Calculations on a-Ti0.50Si0.50/Si interface model 6 with B_Si in plane 5 (site 3, 4 Si in the first shell) with HSE06 + spin-orbit coupling yield a segregation energy ΔE_seg vs. bulk of -0.57 eV and an electron Schottky barrier shift Δφ_Bn of 1.12 eV.

Calculations on P for Si in plane 4 (site 4, with 4 Si as neighbours) at a contact of amorphous Ti0.50Si0.50 on Si, sample 14 with HSE06 + spin-orbit coupling yield a segregation energy ΔE_seg vs. bulk of -0.39 eV and an electron Schottky barrier shift Δφ_Bn of -0.519 eV.

With r2SCAN (VASP, relaxed, k points: 4), we obtain for P substituting for Si in atomic layer 1 of the interface between amorphous Ti0.50(Si,Ge)0.50 and Si0.5Ge0.5 (site 3, coordinated by 4 Ti and 2 Si, sample 6) a segregation energy ΔE_seg vs. bulk of -1.54 eV, an electron Schottky barrier shift Δφ_Bn of -0.027 eV and a ΔV on dopant incorporation of -2.39 Å^3.